Simulation summary

Compound & Space group & Case & Functional & Remark & Result \\
\hline
WMo₂ReS₈ & Pmm2 & +1.2% axial strain in the [010] direction & GFN1-xTB (tight binding) & doubtful: it relaxed to a cell whose proportions differ from the given one's by over 8% & density of states within about 0.4 eV of the Fermi level 0.213 states/eV per atom; energy relative to the unstrained cell 0.580 meV/atom; uniaxial stress, positive in tension 0.855 GPa \\
Co$_2$Fe$_2$MnNi$_7$ & P$\bar{4}$m2, No. 115 & - & LDA & - & density of states within about 0.4 eV of the Fermi level 1.040 states/eV per atom; spin polarisation near the Fermi level -18.21 %; largest spin moment on one atom 2.681 μB \\
goethite (FeHO$_2$) & - & -0.75% biaxial strain in the (001) plane & PBE & not the ground state; doubtful & density of states within about 0.4 eV of the Fermi level 0.768 states/eV per atom; spin polarisation near the Fermi level -26.83 %; energy relative to the unstrained cell 0.958 meV/atom \\
MoN$_6$Ti$_2$V$_3$ & P3m1, No. 156 & - & PBEsol & - & density of states within about 0.4 eV of the Fermi level 0.689 states/eV per atom \\
spinel LiO$_4$Ti$_2$ & Fd$\bar{3}$m, No. 227 & - & GFN1-xTB (tight binding) & - & density of states within about 0.4 eV of the Fermi level 0.500 states/eV per atom \\
La$_2$Pd$_2$SnZn & Pc, No. 7 & +1.2% biaxial strain in the (100) plane & RPBE & - & density of states within about 0.4 eV of the Fermi level 0.674 states/eV per atom \\
rutile VO2 & P42/mnm & no spin & LDA & - & density of states within about 0.4 eV of the Fermi level 0.782 states/eV per atom \\
Fe$_2$MnNi$_9$ & P$\bar{3}$m1, No. 164 & +1.5% biaxial strain in the (0001) plane & PBE & - & density of states within about 0.4 eV of the Fermi level 0.842 states/eV per atom; spin polarisation near the Fermi level -43.42 %; largest spin moment on one atom 3.362 μB; energy relative to the unstrained cell 6.036 meV/atom; mean in-plane stress, positive in tension 5.500 GPa \\
W₃ReSe₈ & P6̄m2 & -1.6% axial strain in the [112̄0] direction & LDA & - & density of states within about 0.4 eV of the Fermi level 0.243 states/eV per atom \\
B$_3$C$_3$MoNb$_5$ & P3m1, No. 156 & - & LAK & - & density of states within about 0.4 eV of the Fermi level 0.414 states/eV per atom \\
CoIrNiPdSi$_8$ & R3m, No. 160 & - & PBE & - & density of states within about 0.4 eV of the Fermi level 0.234 states/eV per atom \\
S$_8$Ta$_3$W & Imm2, No. 44 & - & LDA & - & density of states within about 0.4 eV of the Fermi level 0.512 states/eV per atom \\